With r2SCAN+rVV10, we obtain for a parallel bilayer of GaSe-type AlTe on InSe sliding from AbbA BccB to AbbA CaaC stacking (sites lettered from the bottom, anions in capitals, strained to a common lattice) (remark: not checked against measurements) a sliding barrier (out of AbbA BccB stacking) of 18.37 meV per unit cell, a sliding barrier per area (out of AbbA BccB stacking) of 1.298 meV/Å², a sliding barrier (out of AbbA CaaC stacking) of 16.25 meV per unit cell and a peak interlayer shear stress (out of AbbA BccB stacking) of 274 MPa.
Calculations on bilayer PtS$_{2}$ in antiparallel alignment as it slides from the AbC AcB to the AbC BaC configuration (at 4 GPa vertical pressure, sites listed from the bottom up, capitals for anions) with rev-vdW-DF2 (remark: not checked against measurements; sensitive to the choice of valence shells) yield an activation energy for interlayer sliding of 57.53 meV per unit cell, an area-normalized sliding barrier of 5.282 meV/Å² and a τ$_{max}$ for interlayer sliding of 1286 MPa.
Calculations on bilayer HfSe$_{2}$ in antiparallel alignment as it slides from the AbC AcB to the AbC BaC configuration (at 8 GPa vertical pressure, sites listed from the bottom up, capitals for anions) with rev-vdW-DF2 (remark: not checked against measurements; sensitive to the choice of valence shells) yield an activation energy for interlayer sliding of 60.49 meV per unit cell, an area-normalized sliding barrier of 5.010 meV/Å² and a τ$_{max}$ for interlayer sliding of 1161 MPa.
Calculations on a 2 QL α-In$_{2}$Se$_{3}$ film (octahedral sides out, tetrahedral sides in) sheared from AcBbA BcCaB to AcBbA CaAbC stacking order (at 0.5 GPa vertical pressure, sites listed from the bottom up, capitals for anions) with rev-vdW-DF2 (remark: not checked against measurements; a layer's own planes slip at some shifts, so it may keep its form only by symmetry; sensitive to the choice of valence shells; a change to the β form may be easier than sliding) yield an activation energy for interlayer sliding of 26.64 meV per unit cell and an area-normalized sliding barrier of 1.869 meV/Å².
Calculations on a bilayer of α-In2Se3-type Ga2Se3 (fourfold side up) on α-In2Se3-type Ga2Se3 (fourfold side down) sliding from AbBcA BaCcB to AbBcA CbAaC stacking (site letters run upward through the stack, cations lowercase and anions uppercase) with rev-vdW-DF2 (remark: not checked against measurements; sensitive to the choice of valence shells; a change to the β form may be easier than sliding) yield an activation energy for interlayer sliding of 18.18 meV per unit cell and an area-normalized sliding barrier of 1.448 meV/Å².
Calculations on parallel bilayer GaSe (lower)/ZrSe$_{2}$ (upper) under interlayer sliding (initial stacking AbbA BcA, final stacking AbbA CaB) (stacking notation starts at the bottom, capitals mark anions, common in-plane lattice imposed on the layers) with r2SCAN+rVV10 (remark: not checked against measurements) yield a sliding barrier (out of AbbA BcA stacking) of 21.19 meV per unit cell, a sliding barrier per area (out of AbbA BcA stacking) of 1.722 meV/Å² and a sliding barrier (out of AbbA CaB stacking) of 7.26 meV per unit cell.
With r2SCAN+rVV10, we obtain for a bilayer of WSSe (S-W-Se from the bottom) sliding from AbA BaB to AbA CbC stacking (site letters run upward through the stack, cations lowercase and anions uppercase) (remark: not checked against measurements) a sliding barrier ΔE from the AbA CbC state of 4.02 meV per unit cell and a peak interfacial shear stress for layers sliding out of the AbA BaB configuration of 565 MPa.
Calculations on an antiparallel bilayer of H-WTe2 on H-MoTe2 sliding from AbA BaB to AbA CbC stacking (stacking notation starts at the bottom, capitals mark anions, common in-plane lattice imposed on the layers) with r2SCAN+rVV10 (remark: not checked against measurements) yield a sliding barrier E$_{b}$ from the AbA BaB state of 40.84 meV per unit cell, an E$_{barrier}$/area for interlayer sliding from AbA BaB of 3.766 meV/Å², a sliding barrier ΔE from the AbA CbC state of 2.42 meV per unit cell and a peak interfacial shear stress for layers sliding out of the AbA BaB configuration of 689 MPa.
With r2SCAN+rVV10, we obtain for a bilayer of α-In2Se3-type In2S3 (fourfold side down) on α-In2Se3-type In2S3 (fourfold side up) sliding from AcBbA BcCaB to AcBbA CaAbC stacking (site letters run upward through the stack, cations lowercase and anions uppercase) (remark: not checked against measurements; a layer's own planes slip at some shifts, so it may keep its form only by symmetry; a change to the β form may be easier than sliding) an activation energy for interlayer sliding of 20.21 meV per unit cell and an area-normalized sliding barrier of 1.560 meV/Å².
Calculations on bilayer SnS$_{2}$ in antiparallel alignment as it slides from the AbC AcB to the AbC BaC configuration (at 1 GPa vertical pressure, sites listed from the bottom up, capitals for anions) with optB86b-vdW (remark: not checked against measurements; sensitive to the choice of valence shells) yield an activation energy for interlayer sliding of 28.92 meV per unit cell, an area-normalized sliding barrier of 2.480 meV/Å² and a τ$_{max}$ for interlayer sliding of 591 MPa.